Computed values

r2SCAN+SOC predicts that orthorhombic ordered ScCu2Al0.5Ga2.5 (space group Cmmm, orthorhombic) has a volume of 15.3 Å³ per atom. r2SCAN gives tetragonal Ta4AlS8 (space group I-4m2, tetragonal) a lattice constant a of 7.054 Å and a lattice constant c of 9.976 Å. HSE06 gives the (101) surface of Pt4Cu (space group I4/m) (9.8 Å film) a calculated band gap of 0.00 eV. HISS gives a 2D form of LaTe2S a density of states within about 0.4 eV of the Fermi level of 0.135 states/eV per atom. vdW-DF-cx predicts that a neutral missing O atom (VO) in delta-lithium metaaluminate (relative to the pure elements, supercell of 40 atoms) (remark: doubtful: it includes the strain energy of another functional's geometry) has a formation energy of 7.32 eV. HSE03 gives a tetragonal HfTaC2(100) slab (space group P4/nmm, tetragonal) (9.6-Å-thick slab) a density of states within about 0.2 eV of the Fermi level of 0.316 states/eV per atom. PBEsol predicts that monoclinic ordered MgSn1.5Ge0.5O3 (space group Cm, monoclinic) has a formation energy of -1.64 eV per atom. AM05 predicts that tetragonal Au2Cu2SnBi (space group I4mm, tetragonal) has a density of states within about 0.2 eV of the Fermi level of 0.309 states/eV per atom. PBEsol predicts that monoclinic ScTe2 (space group C2/m, monoclinic) has a density of states within about 0.4 eV of the Fermi level of 0.369 states/eV per atom. PBEsol gives a Cu-for-Co substitution (CuCo) in tetragonal MnCoPt6 (space group P4/mmm, tetragonal) (1 out of 4) (remark: not the ground state) a density of states within about 0.4 eV of the Fermi level of 1.071 states/eV per atom, a spin polarisation near the Fermi level of -13.89 %, a net spin moment of the cell of 25.73 μB and a largest spin moment on one atom of 3.742 μB. HSE06 gives the (101) surface of Y5PtAu4 (space group P4/mmm) (13.9 Å film) a density of states within about 0.2 eV of the Fermi level of 0.481 states/eV per atom. HISS gives a 2D form of monoclinic ordered MoSe0.5Te1.5 (space group Cm, monoclinic) (1L) an electron effective mass of 0.51 electron masses. optB88-vdW gives a neutral Zr-on-Sb antisite in Zr4AlC2Sb (space group P-6m2) (32-atom cell, from the pure elements) (remark: doubtful: it includes the strain energy of another functional's geometry) a formation energy of 1.40 eV. r2SCAN gives a tetragonal Mg2AgGaSe4(100) slab (space group I-42m, tetragonal) (14.9-Å-thick slab) a surface energy of 0.75 J/m². HSE06 predicts that BaMg (space group P4/mmm) (remark: doubtful: it includes the strain energy of another functional's geometry) has a formation energy of -0.06 eV per atom. r2SCAN gives a Mo-for-Ti substitution (MoTi) (14-fold site) in tetragonal Ti3MnRh2 (space group P4/mmm, tetragonal) (1 out of 12) a density of states within about 0.4 eV of the Fermi level of 0.811 states/eV per atom. LDA predicts that an orthorhombic Ag3SeF2(010) slab (space group Immm, orthorhombic) (5.2-Å-thick slab) has a density of states within about 0.2 eV of the Fermi level of 0.289 states/eV per atom. SOGGA predicts that a tetragonal In4SbTe3(100) slab (space group I4/mmm, tetragonal) (6.1-Å-thick slab) has a work function of 4.47 eV. r2SCAN predicts that a neutral missing O atom (VO) (site 1 of 2) in monoclinic Sr5AgO6 (space group C2/m, monoclinic) (36-atom host supercell) has a density of states within about 0.4 eV of the Fermi level of 0.325 states/eV per atom. PET-MAD-S 1.6 (machine-learned potential) predicts that a neutral Hf vacancy (site 3 of 4) in Hf4S3Se3Te2 (space group P3m1) (36-atom cell, from the pure elements) (remark: doubtful: it includes the strain energy of another functional's geometry) has a formation energy of 5.15 eV. LDA predicts that a Te-for-Se substitution (TeSe) (site 4 of 4) in hexagonal TaMo3Se8 (space group P-6m2, hexagonal) (1 out of 24) (remark: doubtful: it includes the strain energy of another functional's geometry) has a substitution energy of 0.66 eV. PBEsol predicts that cubic Ta5V3Mo4Os4 (space group P-43m, cubic) has a formation energy of -0.31 eV per atom. HSE06 predicts that neutral C at an interstitial site (C_i) in orthorhombic TiCuAl6 (space group Cmmm, orthorhombic) (32-atom host supercell) has a density of states within about 0.4 eV of the Fermi level of 0.297 states/eV per atom. LDA gives the (110) surface of TiNbMnRu (space group F-43m) (6.5 Å film) a density of states within about 0.2 eV of the Fermi level of 0.992 states/eV per atom, a spin polarisation near the Fermi level of -28.50 % and a largest spin moment on one atom of 2.312 μB. MS-PBEl predicts that the (10-11) surface of SrAs2O6 (space group P63/mcm) (7.9 Å film) (remark: doubtful: it includes the strain energy of another functional's geometry) has a surface energy of 0.63 J/m². r2SCAN predicts that an O-for-F substitution (OF) in cubic Rb2NaHgF6 (space group Fm-3m, cubic) (1 out of 24) (remark: doubtful: the cells may differ in a second way, such as a distortion that only some of them made, so their differences needn't come from the stated change) has a mean distance from the doped site to its 2 nearest neighbours of 2.136 Å and a change in volume per atom of -0.333 %. LDA gives Nb substituting for Hf in a sheet of HfSHBr (1 in 9) (remark: doubtful: it includes the strain energy of another functional's geometry) a substitution energy of 2.82 eV. PBEsol predicts that a rhombohedral Mg2Pb2SnS5(11-20) slab (space group R3m, rhombohedral) (5.9-Å-thick slab) has an electron affinity of 3.96 eV. PBEsol predicts that a hexagonal Mg3RhAl3Si2(10-10) slab (space group P-62m, hexagonal) (17.4-Å-thick slab) has a density of states within about 0.2 eV of the Fermi level of 0.336 states/eV per atom. HSE06+D3(BJ) predicts that trigonal TaW3S7Te (space group P3m1, trigonal) has a density of states within about 0.4 eV of the Fermi level of 0.167 states/eV per atom. r2SCAN predicts that the (100) surface of BaCu2P2 (space group P4/nmm) (8.5 Å film) has a density of states within about 0.2 eV of the Fermi level of 0.410 states/eV per atom. rVV10 gives a neutral Pt interstitial (Pt_i) in trigonal ordered PtSe1.6Te0.4 (space group P-3m1, trigonal) (relative to the pure elements, supercell of 45 atoms) a formation energy of 1.34 eV.